First-principles data

K4RaU3O12 (space group R-3m) was studied in HSE, where its calculated E_gap equals 4.0 eV.